Simulation summary

a-InGaZnO (In:Ga:Zn = 5:1:6), In atom (bonded to 4 O; to 5 O without the defect; 3.24 Å from the defect) at an O vacancy (charge +2; the missing O was bonded to 3 In; nearest metals In at 2.3 Å, In at 2.5 Å, In at 3.0 Å, In at 3.2 Å and In at 3.3 Å); DFT (r2SCAN) (remark: not checked against measurements; a learned potential made the glass; includes a lasting rearrangement of the glass; without the cell's charged background, about 0.2 eV higher per unit of positive charge; with the core hole its sign may differ); In 1s XPS binding energy shift (initial-state approximation) referenced to the mean of all In sites in the defect-free film: 0.48 eV; ΔE_B(In 1s, initial state) with respect to the same site in the defect-free cell: 0.57 eV